Task: estimate the rev-vdW-DF2 result for the reaction cyclo[CH(CH3)CH2N(CH3)2SiHO]* → SiHN(CH2CH(CH3)(O))(CH3)2* on Ni(111).
Answer: r(Si···O) of the scissile bond in the transition structure 2.46 Å, TS imaginary mode frequency with a frozen slab (absolute value) 106 cm^-1, net Bader charge of the adsorbate at the transition state 0.26 e and E_ZPE(TS) − E_ZPE(IS) -0.01 eV